* CaAg₂GaS₄ [I4̄2m, tetragonal]: HISS density of states N(E) averaged over approximately EF ± 0.2 eV 0.232 states/eV per atom
* Y₄SnC₂Bi [P6̄m2, hexagonal], (112̄0)-oriented surface, 7.2 Å film: DFT-PBEsol density of states N(E) averaged over approximately EF ± 0.2 eV 0.331 states/eV per atom